DFT results

Q: What does rVV10 give for a sheet of TaMoS3Te (space group P2/m) (1 layer)?
A: The energy of cleavage is 0.50 J/m2.

Q: What does r2SCAN+D3(BJ) give for a sheet of InSb3S2Te4 (space group P1) (2 layers)?
A: The energy of cleavage is 0.29 J/m2.

Q: What does PET-MAD-S 1.6+D3(BJ) (machine-learned potential) give for a freestanding sheet of orthorhombic InSbSe3 (space group No. 36) (layer count 1)?
A: The energy of cleavage is 0.32 J/m2.

Task: estimate the rVV10 result for a freestanding sheet of tetragonal Ca3Cu2O4Br2 (space group No. 139) (layer count 1).
Answer: energy of cleavage 0.35 J/m2